DFT results

Formula; Symmetry; System; Theory; Remark; Result
(100)-oriented Ta9Nb2 surface; C2/m; 7.7 Å slab; v2-sregTM; -; calculated electronic band gap 0.00 eV
Ga6N5Sb; Pm; neutral gallium-site vacancy (V_{Ga}) (site 4 of 6), pure-element reservoirs, 24-atom supercell; rev-vdW-DF2; doubtful: it includes the strain energy of another functional's geometry; formation energy 4.07 eV
Rh2O3(II)-type alumina; -; arsenic substituting for aluminum (As_{Al}), sublattice concentration 1/16; MACE-MPA-0 (machine-learned potential); -; substitutional energy 6.45 eV
Sc4PtZn2Ga; R-3m; titanium substituting for scandium (Ti_{Sc}) (8-fold site), sublattice concentration 1/16; hybrid DFT (HSE06); -; density of states within about 0.4 eV of the Fermi energy 0.376 states/eV per atom
βII-lithium iron silicate; -; chromium substituting for iron (Cr_{Fe}), sublattice concentration 1/4; r2SCAN+rVV10; -; "total magnetization of the cell 16 Bohr magnetons; highest spin moment of any atom 3.403 Bohr magnetons"
(110)-oriented Sr3Ca4Zn surface; P4/mmm; 13.7 Å slab; DFT (PBEsol); -; surface energy σ 0.46 J/m2
Pb4Si4Ge5C3; Imm2; -; WC; -; density of states within about 0.4 eV of the Fermi energy 0.311 states/eV per atom
(110)-oriented NbPd2 surface; I4/mmm; 11.8 Å slab; SCAN+rVV10; doubtful: it includes the strain energy of another functional's geometry; surface energy σ 2.11 J/m2
HfCu2; I4/mmm; -; vdW-DF-cx; doubtful: it includes the strain energy of another functional's geometry; heat of formation -0.14 eV/atom
(100)-oriented WRhPt surface; Imm2; 5.5 Å slab; DFT (LDA); -; density of states within about 0.2 eV of the Fermi energy 0.871 states/eV per atom
thortveitite (Sc2Si2O7); C2/m; Se substituting for Sc, 1 in 8; DFT (r2SCAN); -; "total magnetization of the cell 0.999 Bohr magnetons; highest spin moment of any atom 0.508 Bohr magnetons"
Hf3Zr2CN4; C2/m; neutral C-on-N antisite (next to 6 Hf), 30-atom cell, from the pure elements; DFT (r2SCAN); doubtful: it includes the strain energy of another functional's geometry; formation energy 1.18 eV